Simulation summary

Ga₃Al₃As₂Sb₄ (Cm, monoclinic), (100) in-plane biaxial strain of -0.8% | DFT (PBEsol) | electron effective mass m* 0.12 m₀
Cu₃VSe₂S₂ (Cmm2, orthorhombic), biaxially strained by +2.4% in the (010) plane, cell otherwise fixed | r2SCAN meta-GGA (remark: doubtful) | electron effective mass m* 1.73 m₀
Y₂GeO₅ (yttrium oxyorthogermanate) (C2/c, monoclinic) | DFT (PBEsol) | electron effective mass m* 0.46 m₀
ordered Cd₀.₅Zn₀.₅S (Pm, monoclinic), (001) in-plane biaxial strain of -0.75% | PBE+D3(BJ) | electron effective mass m* 0.15 m₀